Calculated properties

formula & space group & theory & average volume per atom [Å³/atom] \\
\hline
RuYO$_{4}$ & P2/c & r2SCAN meta-GGA & 12.0 \\